First-principles data

initially bare monoclinic ZrO2(-111), after adsorbing 10.5 HF per nm², 1.33 nm² cell by r2SCAN+rVV10 (remark: a rebuilt layer, which a real surface needn't reach; from a provisional projection) -> mean ICOHP of the intact back bonds to Zr before the modification (lifted surface O bonded to 2 H of the added atoms) -4.32 eV, mean ICOHP of the intact back bonds to Zr after the modification (lifted surface O bonded to 2 H of the added atoms) -2.99 eV